Simulation summary

Calculations on AgBiSSe (P6₃mc, hexagonal) with r2SCAN+rVV10 yield an electrons per atom (filled shells, Ag 4d) of 9.8, a band centre from the valence band top (filled shells, Ag 4d) of -3.16 eV, an electrons per atom (filled shells, Bi 6s) of 2.0, a band centre from the valence band top (filled shells, Bi 6s) of -10.14 eV, an electrons per atom (filled shells, Bi 6p) of 2.2 and an electrons per atom (filled shells, Se 4p) of 4.8.

Calculations on Fe₆Ge₆Zr (Immm, orthorhombic) with DFT (r2SCAN) yield an electrons per atom (filled shells, Ge 4p) of 3.0 and a band centre from the Fermi level (filled shells, Ge 4p) of -4.16 eV.

Calculations on BiHf₂Ir₂Sb (Pm, monoclinic) with DFT (r2SCAN) yield an electrons per atom (filled shells, Bi 6p) of 3.5, a band centre from the valence band top (filled shells, Bi 6p) of -3.68 eV, an electrons per atom (filled shells, Sb 5s) of 1.5, a band centre from the valence band top (filled shells, Sb 5s) of -10.31 eV, an electrons per atom (filled shells, Sb 5p) of 3.5 and a band centre from the valence band top (filled shells, Sb 5p) of -3.87 eV.

With r2SCAN+rVV10, we obtain for C₁₉H₁₆FeOS (P1, triclinic) an electrons per atom (filled shells, O 2p) of 4.1, a band centre from the valence band top (filled shells, O 2p) of -5.41 eV, an electrons per atom (filled shells, S 3p) of 3.8 and a band centre from the valence band top (filled shells, S 3p) of -4.30 eV.

Calculations on Fe₇Pd₆ (Pbam, orthorhombic) with DFT (r2SCAN) yield an electrons per atom (filled shells, Fe 3d) of 6.7, a band centre from the Fermi level (filled shells, Fe 3d) of -2.85 eV, an electrons per atom (filled shells, Pd 4d) of 9.3 and a band centre from the Fermi level (filled shells, Pd 4d) of -3.05 eV.

Calculations on Bi₂Pd₈Zr (P1̄, triclinic) with DFT (r2SCAN) yield an electrons per atom (filled shells, Bi 6p) of 3.1 and a band centre from the Fermi level (filled shells, Bi 6p) of -4.28 eV.

Calculations on CaMgSn (P21/m) with DFT (r2SCAN) yield an electrons per atom (filled shells, Sn 5s) of 1.7, a band centre from the valence band top (filled shells, Sn 5s) of -7.50 eV, an electrons per atom (filled shells, Sn 5p) of 4.5 and a band centre from the valence band top (filled shells, Sn 5p) of -2.04 eV.

Calculations on Br₈CdK₃Rb₃ (R3̄m, rhombohedral) with r2SCAN+rVV10 yield an electrons per atom (filled shells, Rb 4p) of 6.0, a band centre from the valence band top (filled shells, Rb 4p) of -8.87 eV, an electrons per atom (filled shells, K 3p) of 6.0, a band centre from the valence band top (filled shells, K 3p) of -11.54 eV, an electrons per atom (filled shells, Cd 4d) of 10 and a band centre from the valence band top (filled shells, Cd 4d) of -6.54 eV.

With r2SCAN+rVV10, we obtain for C₁₀H₆CdN₁₂ (I4₁/amd, tetragonal) an electrons per atom (filled shells, Cd 4d) of 10, a band centre from the valence band top (filled shells, Cd 4d) of -5.88 eV, an electrons per atom (filled shells, C 2p) of 2.6, a band centre from the valence band top (filled shells, C 2p) of -5.21 eV, an electrons per atom (filled shells, N 2p) of 3.5 and a band centre from the valence band top (filled shells, N 2p) of -3.62 eV.

With r2SCAN+U, we obtain for Ba2LaCu2CoO7 (Pmmm) an electrons per atom (filled shells, Cu 3d) of 9.2, a band centre from the valence band top (filled shells, Cu 3d) of -3.71 eV, an electrons per atom (filled shells, Co 3d) of 7.1, a band centre from the valence band top (filled shells, Co 3d) of -3.57 eV, an electrons per atom (filled shells, O 2p) of 5.1 and a band centre from the valence band top (filled shells, O 2p) of -2.27 eV.

With r2SCAN+U, we obtain for CoF₈La₂ (C2/m, monoclinic) an electrons per atom (filled shells, La 5d) of 0.9, a band centre from the valence band top (filled shells, La 5d) of -4.56 eV, an electrons per atom (filled shells, La 4f) of 0.2, a band centre from the valence band top (filled shells, La 4f) of -3.83 eV, an electrons per atom (filled shells, Co 3d) of 7.1 and a band centre from the valence band top (filled shells, Co 3d) of -2.16 eV.

With DFT (r2SCAN), we obtain for Ba₂Ga₃Si₂ (C2/m, monoclinic) an electrons per atom (filled shells, Si 3p) of 3.1 and a band centre from the Fermi level (filled shells, Si 3p) of -3.30 eV.

With r2SCAN+rVV10, we obtain for InSe₅Y₇ (Cmcm, orthorhombic) an electrons per atom (filled shells, Y 4d) of 2.1, a band centre from the Fermi level (filled shells, Y 4d) of -2.97 eV, an electrons per atom (filled shells, In 5s) of 1.2, a band centre from the Fermi level (filled shells, In 5s) of -5.68 eV, an electrons per atom (filled shells, In 5p) of 2.6 and a band centre from the Fermi level (filled shells, In 5p) of -1.66 eV.

With DFT (r2SCAN), we obtain for Au₃Sn₂Y₂ (R3̄m, rhombohedral) an electrons per atom (filled shells, Sn 5p) of 3.1 and a band centre from the Fermi level (filled shells, Sn 5p) of -3.29 eV.

With DFT (r2SCAN), we obtain for AlGaHgS₄ (I4̄, tetragonal) an electrons per atom (filled shells, Hg 5d) of 9.9, a band centre from the valence band top (filled shells, Hg 5d) of -5.84 eV, an electrons per atom (filled shells, Ga 4s) of 0.9, a band centre from the valence band top (filled shells, Ga 4s) of -7.31 eV, an electrons per atom (filled shells, Ga 4p) of 1.7 and an electrons per atom (filled shells, Al 3p) of 1.6.

Calculations on Na2CdSnSe2S2 (C2) with r2SCAN+rVV10 yield an electrons per atom (filled shells, Cd 4d) of 10, a band centre from the valence band top (filled shells, Cd 4d) of -7.63 eV, an electrons per atom (filled shells, Sn 5s) of 1.2, a band centre from the valence band top (filled shells, Sn 5s) of -7.86 eV, an electrons per atom (filled shells, Sn 5p) of 2.0 and an electrons per atom (filled shells, Se 4p) of 4.9.

Calculations on Al₃Ca₃Ge₂Mg (P6̄2m, hexagonal) with DFT (r2SCAN) yield an electrons per atom (filled shells, Al 3p) of 2.6, a band centre from the Fermi level (filled shells, Al 3p) of -2.79 eV, an electrons per atom (filled shells, Ge 4s) of 1.5, a band centre from the Fermi level (filled shells, Ge 4s) of -8.57 eV, an electrons per atom (filled shells, Ge 4p) of 3.6 and a band centre from the Fermi level (filled shells, Ge 4p) of -2.49 eV.

With DFT (r2SCAN), we obtain for BaGa3Ge (I4mm) an electrons per atom (filled shells, Ge 4s) of 1.3, a band centre from the Fermi level (filled shells, Ge 4s) of -8.89 eV, an electrons per atom (filled shells, Ge 4p) of 3.0 and a band centre from the Fermi level (filled shells, Ge 4p) of -3.41 eV.

Calculations on EuGe(BO3)2 (R-3) with DFT (r2SCAN) yield an electrons per atom (filled shells, Ge 4p) of 1.0, a band centre from the valence band top (filled shells, Ge 4p) of -10.12 eV, an electrons per atom (filled shells, B 2p) of 1.0, a band centre from the valence band top (filled shells, B 2p) of -8.95 eV, an electrons per atom (filled shells, O 2p) of 4.7 and a band centre from the valence band top (filled shells, O 2p) of -7.21 eV.

With DFT (r2SCAN), we obtain for CInTi₄ (Cmcm, orthorhombic) an electrons per atom (filled shells, Ti 3d) of 2.9, a band centre from the Fermi level (filled shells, Ti 3d) of -1.78 eV, an electrons per atom (filled shells, In 5s) of 1.2, a band centre from the Fermi level (filled shells, In 5s) of -6.51 eV, an electrons per atom (filled shells, In 5p) of 2.7 and a band centre from the Fermi level (filled shells, In 5p) of -2.53 eV.

Calculations on FNa₅O₁₆Si₄Tb₄ (I4̄, tetragonal) with DFT (r2SCAN) yield an electrons per atom (filled shells, Tb 5d) of 1.2, a band centre from the valence band top (filled shells, Tb 5d) of -2.72 eV, an electrons per atom (filled shells, Si 3p) of 0.9, a band centre from the valence band top (filled shells, Si 3p) of -3.54 eV, an electrons per atom (filled shells, O 2p) of 5.1 and a band centre from the valence band top (filled shells, O 2p) of -1.94 eV.

Calculations on Ba4InO (Cmcm) with r2SCAN+rVV10 yield an electrons per atom (filled shells, O 2p) of 5.3 and a band centre from the Fermi level (filled shells, O 2p) of -4.09 eV.

Calculations on Ni₃Ru₃V₂ (Pmmm, orthorhombic) with DFT (r2SCAN) yield an electrons per atom (filled shells, V 3d) of 3.9, a band centre from the Fermi level (filled shells, V 3d) of -2.51 eV, an electrons per atom (filled shells, Ni 3d) of 8.7, a band centre from the Fermi level (filled shells, Ni 3d) of -2.30 eV, an electrons per atom (filled shells, Ru 4d) of 7.3 and a band centre from the Fermi level (filled shells, Ru 4d) of -3.13 eV.

With DFT (r2SCAN), we obtain for Cu6TiVSe8 (P-4m2) an electrons per atom (filled shells, Cu 3d) of 9.7, a band centre from the Fermi level (filled shells, Cu 3d) of -2.19 eV, an electrons per atom (filled shells, Ti 3d) of 2.9, a band centre from the Fermi level (filled shells, Ti 3d) of -2.02 eV, an electrons per atom (filled shells, V 3d) of 3.9 and a band centre from the Fermi level (filled shells, V 3d) of -2.34 eV.